Simulation summary

cubic PbHgMg2 in Fm-3m, #225 was studied in DFT (PBEsol), where its lowest optical phonon frequency at Γ (imaginary shown as negative) equals 55.33 cm-1.